CsCl-type LiPd (Pm-3m, No. 221), +1% equibiaxial strain in (001)
functional: PET-OMAD-S (machine-learned potential)
lowest optical phonon at the zone centre (negative if imaginary): 379.5 cm⁻¹

GeSi5N8 (Pm)
functional: GFN1-xTB (tight binding)
lowest optical phonon at the zone centre (negative if imaginary): 123.8 cm⁻¹